* ZrAuAg$_{2}$ in I$\bar{4}$m2: HSE06 density of states within about 0.2 eV of the Fermi level 0.518 states/eV per atom, mean Fermi velocity 5.024 10⁵ m/s
* ZrIrP in F$\bar{4}$3m: PBEsol bulk modulus 185 GPa
* dimolybdenum carbide in P$\bar{3}$m1: HSE06 lowest optical phonon at the zone centre (negative if imaginary) 203.3 cm⁻¹
* GaAl2As3 in Immm: PBEsol density of states within about 0.2 eV of the Fermi level 0.474 states/eV per atom, shear modulus (Hill average) 26.62 GPa, Young's modulus (Hill average) 72.38 GPa, Poisson's ratio (Hill average) 0.360, longitudinal speed of sound in a polycrystal 4.812 km/s, transverse speed of sound in a polycrystal 2.253 km/s
* Pt$_{3}$Tl in Pm$\bar{3}$m: optPBE-vdW volume 17.5 Å³/atom
* CsCl-type cobalt monosilicide, under uniaxial strain of +0.5% in the [001] direction: r²SCAN lowest optical phonon at the zone centre (negative if imaginary) 289.5 cm⁻¹
* Mo$_{2}$GaC in C2/m: LDA (remark: doubtful: it includes the strain energy of another functional's geometry) formation energy -0.09 eV/atom
* Co$_{4}$Ni$_{4}$AsP$_{3}$ in I4mm: HSE06 theoretical band gap 0.00 eV